Calculated properties

[HSE06] HgMg3Te4 [Pm, monoclinic], keeping the Cd3HgTe4 lattice: calculated smallest direct gap = 1.761 eV
[DSH+SOC] NbO8Si2Y [I-4, tetragonal]: calculated smallest direct gap = 5.368 eV
[LDA] IrNaS2 [P-3m1, trigonal]: calculated smallest direct gap = 1.084 eV
[r2SCANh] H2SSi [Cm, monoclinic]: calculated smallest direct gap = 3.206 eV